At the PET-MAD-S 1.6 (machine-learned potential) level, SrCd2As2 [P-3m1, #164] ((0001)-plane biaxial strain: +2.4%, cell clamped out of plane) shows a strain energy of 11.06 meV/atom and a mean in-plane stress σ∥ (positive = tensile) of 2.708 GPa. At the MACE-MPA-0+D3(BJ) (machine-learned potential) level, W2SSe3 [C2/m, #12] (+2% equibiaxial strain in (100)) shows a strain energy of 11.88 meV/atom and a mean in-plane stress σ∥ (positive = tensile) of 4.652 GPa. At the rigid-ion Morse (force field) level, GeSi3O8 [Cmmm, #65] (-2.25% strain applied along the [010] axis) shows a strain energy of 6.333 meV/atom and a uniaxial stress (tension positive) of -10.76 GPa. According to MACE-MPA-0 (machine-learned potential), Mn2Fe3Co3 [Pmm2] (+1.2% uniaxial strain along [100]) has a strain energy of 0.482 meV/atom and a uniaxial stress (tension positive) of 0.884 GPa. According to GFN1-xTB (tight binding), a two-dimensional crystal of PtZrSSe3 (+0.75% in-plane biaxial strain) has a strain energy of 0.738 meV/atom and a mean normal membrane stress (tension positive) of 0.418 N/m. At the GGA-PBE level, ZnGePAs [I212121] (+1% uniaxial strain along [010]) shows a strain energy of 0.512 meV/atom and a uniaxial stress (tension positive) of 0.791 GPa. At the PBEsol+D3 level, rocksalt CsF ((001)-plane biaxial strain: +3%, cell clamped out of plane) shows a strain energy of 8.700 meV/atom and a mean in-plane stress σ∥ (positive = tensile) of 1.634 GPa. According to MACE-MPA-0 (machine-learned potential), ThHg2 [P6_3/mmc, #194] (-1.2% equibiaxial strain in (10-10)) has a strain energy of 2.560 meV/atom and a mean in-plane stress σ∥ (positive = tensile) of -1.356 GPa.